Simulation summary

atomic P on the Si/Ti-terminated TiSi(210) surface, axes b < c < a, 1.0 P atoms/nm², most stable site; rev-vdW-DF2; smallest of the three phosphorus vibration frequencies in the rigid-lattice approximation: 155 1/cm; second lowest of the three P normal-mode frequencies in a rigid host: 223 1/cm; P vib. freq. (fixed host, max. of 3 modes): 325 1/cm
atomic P on the ferromagnetic Ni(100) surface, 1.8 P atoms/nm², most stable site; rev-vdW-DF2; smallest of the three phosphorus vibration frequencies in the rigid-lattice approximation: 273 1/cm; second lowest of the three P normal-mode frequencies in a rigid host: 276 1/cm; P vib. freq. (fixed host, max. of 3 modes): 292 1/cm